## SnGeSb4Te8 [P2/m], isolated sheet, N = 2 layers
DFT (r2SCAN) results
calculated band gap: 0.47 eV

## (100) HfZrSi2 surface [P21/m], 5.3 Å slab
DFT (r2SCAN) results
density of states within about 0.2 eV of the Fermi level: 0.557 states/eV per atom

## ThBi2 [P4/nmm], (100) surface, 9.0 Å film
DFT (r2SCAN) results
work function: 4.68 eV

## Hf5NbC6 [C2/m]
PET-MAD-S 1.6 (machine-learned potential) results
remark: without LO-TO splitting
highest zone-center phonon: 674 cm-1

## beta-V2N [P-31m], neutral N vacancy (site 2 of 2), 27-atom cell
revPBE results
density of states within about 0.4 eV of the Fermi level: 0.700 states/eV per atom

## α-cristobalite SiO2 [P41212]
B3LYP results
calculated widest gap near the Fermi level: 7.483 eV
calculated gap between filled and empty levels: 7.483 eV
measured: SiO2 (amorphous, fused silica): band gap 8.9 eV

## YScInN3 [P3m1], neutral vacancy on the Y sublattice (V_Y), 24-atom supercell
hybrid DFT (HSE06) results
calculated widest gap near the Fermi level: 1.676 eV
calculated gap between filled and empty levels: 0.000 eV
net spin moment of the cell: 2.999 μB
largest spin moment on one atom: 0.314 μB

## GeGa2Sb2Te7 [P3m1], neutral Te-on-Sb antisite defect (Te_Sb) (site 2 of 2), 36-atom supercell
r2SCAN+rVV10 results
mean outward shift of the defect site's first shell of neighbours: 0.012 Å
largest shift of a host atom: 0.074 Å